Formula  Space group  System  Method  Remark  Result
ZrY2Mg6  No. 191  neutral Zr antisite on the Y site, 27-atom cell  MS-B86bl  -  density of states within about 0.4 eV of the Fermi level 0.833 states/eV per atom
Co4VTi3  No. 123  (110) surface plane, 10.4 Å film  r²SCAN  doubtful  mean distance to the nearest neighbour 2.480 Å; distance between the film's outermost nuclei 8.619 Å; shortest distance between two atoms 2.397 Å
ZnCo2Zr3  No. 123  neutral Co antisite on the Zr site (next to 8 Co and 6 Zr), 24-atom cell  r²SCAN  -  mean outward shift of the defect site's first shell of neighbours -0.007 Å; largest shift of a host atom 0.086 Å
RuPdF6  No. 148  -  optB88-vdW  doubtful: it includes the strain energy of another functional's geometry  formation energy -1.7 eV per atom
WRh2  I41/amd  (101) surface, 7.6 Å film  r2SCAN+SOC  doubtful: it includes the strain energy of another functional's geometry  surface energy 3.2 J/m²
LaAgSb  P63/mmc  Ge substituting for Sb, 1 in 12  HSE  -  theoretical gap between filled and empty levels 0.000 eV
WZr2Ge2  No. 127  (100) surface plane, 6.8 Å film  HSE  doubtful: it includes the strain energy of another functional's geometry  surface energy 2.5 J/m²
NbTa2TiC4  No. 99  Ta-site Mo (site 1 of 2), 1 in 8  r2SCAN+SOC  -  density of states within about 0.4 eV of the Fermi level 0.311 states/eV per atom
InZrSc  No. 107  -  r2SCAN+D3(BJ)  -  density of states within about 0.2 eV of the Fermi level 0.650 states/eV per atom; mean Fermi velocity 3.678 10⁵ m/s
Zn2Pt3  No. 166  -  r2SCAN+SOC  -  theoretical band gap 0.0 eV
InMgCa  No. 129  (100) surface plane, 4.4 Å film  HISS  -  theoretical band gap 0.0 eV
W2S2SeTe  Cm  sheet, 1 layer  r²SCAN  doubtful  ionization potential 5.6 eV
AlTi2N  No. 160  Ti-site Nb (site 2 of 2), 1 in 14  GGA-PBEsol  -  density of states within about 0.4 eV of the Fermi level 0.427 states/eV per atom
TaAl2C2  P63/mmc  neutral C vacancy, 40-atom cell  r²SCAN  doubtful: the average over energy may be far from the value at the Fermi level itself, and can even change the other way  density of states within about 0.4 eV of the Fermi level 0.233 states/eV per atom
CaSrB4C4  No. 97  -  r²SCAN  -  bulk modulus 138 GPa
InCuAg4  No. 123  (110) surface plane, 4.2 Å film  HSE  doubtful  density of states within about 0.2 eV of the Fermi level 0.343 states/eV per atom
Ag5Sn  Cmmm  (010) surface, 18.1 Å film  r2SCAN+D3(BJ)  doubtful: it includes the strain energy of another functional's geometry  surface energy 1.4 J/m²
SnAg2Ba5  No. 69  Ag-site Pb, 1 in 8  r²SCAN  -  density of states within about 0.4 eV of the Fermi level 0.876 states/eV per atom
Al4Co5Cr  No. 123  (110) surface plane, 4.0 Å film  GGA-PBEsol  -  density of states within about 0.2 eV of the Fermi level 1.109 states/eV per atom; spin polarisation near the Fermi level -14.18 %; largest spin moment on one atom 0.806 μB
CaSb  No. 194  (10-10) surface plane, 12.3 Å film  HSE  doubtful: it includes the strain energy of another functional's geometry  surface energy 0.5 J/m²
Au3Pt  No. 166  (11-20) surface plane, 8.5 Å film  r²SCAN  doubtful  density of states within about 0.2 eV of the Fermi level 0.451 states/eV per atom
MoSi2-type Ti2Pd  I4/mmm  Pt substituting for Pd, 1 in 9  r²SCAN  -  lattice constant a 3.105 Å; lattice constant c 9.909 Å; mean distance from the doped site to its 8 nearest neighbours 2.727 Å; change in volume per atom -0.066 %
Y2VO5  C2/c  -  SCAN+rVV10  -  largest spin moment on one atom 0.909 μB
Rb3BAs2  No. 15  (110) surface plane, 6.5 Å film  HSE  -  ionization potential 2.9 eV